* monoclinic Ge<sub>2</sub>Si<sub>3</sub> (Cm), phosphorus substituting for silicon (P<sub>Si</sub>) (site 4 of 6), site fraction 1/18: PET-OMAD-S (machine-learned potential) substitution energy 0.22 eV
* ferroelectric orthorhombic ZrO<sub>2</sub>: MACE-MPA-0 (machine-learned potential) E<sub>form</sub> -3.51 eV atom⁻¹ [expt.: ZrO2 (baddeleyite, P21/c): formation enthalpy = -258.2 kcal/mol]
* C14 W<sub>2</sub>Ni<sub>3</sub>Si (10-10), 12.3 Å thick film: DFT-PBEsol (remark: doubtful: it includes the strain energy of another functional's geometry) specific surface energy 3.49 J m⁻²
* orthorhombic MgHf<sub>2</sub>O<sub>5</sub> (Cmcm): DFT-r2SCAN mean atomic volume 13.1 A^3/atom
* monoclinic Lu<sub>2</sub>TaNbO<sub>8</sub> (P2), neutral oxygen vacancy defect (Vac<sub>O</sub>) (site 4 of 4), 24-atom supercell: DFT-PBE theoretical maximum gap around the Fermi energy 2.602 eV, theoretical energy of the lowest unoccupied state relative to the highest occupied state 0.751 eV
* Cr, (001) film, ~10 Å thick: DFT-PBEsol (remark: doubtful) WF 4.12 eV
* hexagonal Mg4AsBr5 (P-62m): DFT-r2SCAN mean atomic volume 28.8 A^3/atom
* orthorhombic NiSb<sub>2</sub> (010) (Pnnm), 9.6 Å thick film: SevenNet-l3i5 (machine-learned potential) specific surface energy 0.63 J m⁻²
* Hg2STe (R3m), (11-20) surface, 8.8 Å film: DFT-PBE theoretical smallest direct gap 0.691 eV
* orthorhombic TiSnO<sub>4</sub> (Cmmm), vanadium substituting for titanium, site fraction 1/4: HSE06+D3(BJ) (remark: doubtful) theoretical maximum gap around the Fermi energy 3.094 eV
* K2CdSiSe4 (I-4), Bi substituting for Cd, 1 in 4: DFT-r2SCAN total spin magnetic moment of the cell 1 Bohr magnetons, largest on-site spin moment 0.289 Bohr magnetons
* MoSi4C5 (R3m): PET-MAD-S 1.6 (machine-learned potential) C<sub>44</sub> 102.3 GPa
* tetragonal SrCu<sub>2</sub>Sb<sub>2</sub> (P4/nmm): vdW-DF mean atomic volume 24.8 A^3/atom
* Si2CGe (P3m1), (11-20) surface, 8.5 Å film: DFT-PBEsol specific surface energy 0.37 J m⁻²
* orthorhombic TiTaSiGe (100) (Pmn2<sub>1</sub>), 3.5 Å thick film: DFT-PBE WF 4.04 eV
* rhombohedral Co<sub>4</sub>GeSi<sub>3</sub> (R3), nickel substituting for cobalt (Ni<sub>Co</sub>) (next to 6 Co, 1 Ge and 6 Si), site fraction 1/16: DFT-PBE (remark: doubtful: it includes the strain energy of another functional's geometry) substitution energy 0.07 eV
* monoclinic GeSi<sub>13</sub> (Cm): GFN1-xTB (tight binding) theoretical maximum gap around the Fermi energy 0.525 eV, theoretical energy of the lowest unoccupied state relative to the highest occupied state 0.525 eV
* zincblende TaC (110), 17.0 Å thick film: DFT-r2SCAN WF 4.11 eV [expt.: TaC (Fm-3m): work function = 3.7 eV (approximate, in vacuum)]
* InGa2P3 (Cmc21): HSE06@PBE theoretical smallest direct gap 1.796 eV
* orthorhombic WP (100), 8.5 Å thick film: PET-OMat-S (machine-learned potential) specific surface energy 2.14 J m⁻²
* rhombohedral AgBiS<sub>2</sub> (11-20) (R-3m), 6.2 Å thick film: PBEsol+D3(BJ) (remark: doubtful: it includes the strain energy of another functional's geometry) specific surface energy 0.60 J m⁻²
* BaSrO2 (P4/mmm), (110) surface, 10.7 Å film: PW91 (remark: doubtful: it includes the strain energy of another functional's geometry) specific surface energy 0.30 J m⁻²
* cubic Mg<sub>3</sub>Cd (Pm-3m): DFT-PBE mean density of states in a window of roughly ±0.2 eV centred on E<sub>F</sub> 0.406 states/eV per atom, average Fermi velocity 10.40 10⁵ m/s
* tetragonal AlGaP<sub>2</sub> (P-4m2): DFT-r2SCAN mean atomic volume 20.4 A^3/atom
* monoclinic GeSi<sub>2</sub>N<sub>4</sub> (Pm), sulfur substituting for nitrogen (S<sub>N</sub>) (site 5 of 8), site fraction 1/16: DFT-PBE substitution energy 3.80 eV
* orthorhombic Cd<sub>2</sub>Hg<sub>3</sub>Se<sub>2</sub>Te<sub>3</sub> (Imm2): MACE-MPA-0 (machine-learned potential) B<sub>0</sub> 36 GPa
* hexagonal GeSi<sub>3</sub> (P-6m2), indium substituting for silicon (In<sub>Si</sub>) (next to 1 Ge and 3 Si), site fraction 1/24: DFT (LDA) (remark: doubtful: it includes the strain energy of another functional's geometry) substitution energy 1.11 eV
* rhombohedral SiO<sub>2</sub> (R32), gallium substituting for silicon (Ga<sub>Si</sub>), site fraction 1/9: PET-OMat-S (machine-learned potential) substitution energy 5.25 eV
* monoclinic Sn<sub>2</sub>Pt<sub>2</sub>SbS<sub>7</sub> (Cm), two solute atoms near each other: MACE-MPA-0+D3(BJ) (machine-learned potential) pair interaction energy (negative = attractive) 1.077 eV
* orthorhombic SrSnS<sub>3</sub> (Pnma), indium substituting for tin (In<sub>Sn</sub>), 25% In doping: DFT-PBE (remark: doubtful) total spin magnetic moment of the cell 0.467 Bohr magnetons, largest on-site spin moment 0.103 Bohr magnetons
* Cd2HgS2Te (P3m1), (11-20) surface, 6.4 Å film: PW91 (remark: doubtful: it includes the strain energy of another functional's geometry) specific surface energy 0.22 J m⁻²
* SnZnSSe (R3m), sheet, 2 layers: rev-vdW-DF2 (remark: doubtful) electron affinity χ 4.17 eV